DFT (PBEsol) run on CdMg3O4 (R-3m) (remark: doubtful) finished: cell length c = 30.43 Å
DFT (PBEsol) run on Sr2AlAsO6 (Fm-3m) finished: Hill-averaged shear modulus GH = 128.1 GPa, E_VRH = 310.3 GPa, ν (Hill average) = 0.211, longitudinal wave velocity of the polycrystalline aggregate = 7.772 km/s, polycrystalline transverse sound velocity = 4.703 km/s
DFT (r2SCAN) run on BaCdF4 (Cmcm), on the lattice of BaMgF4 finished: lowest zone-center optical phonon frequency (negative if imaginary) = -105.9 cm⁻¹, average electronic part of the relative permittivity = 2.629, polarization-averaged long-wavelength refractive index = 1.621
hybrid DFT (HSE06) run on Mg2Cd3Se5 (I-4m2), +1% biaxial strain in the (001) plane, other dimensions held finished: theoretical bandgap energy = 2.18 eV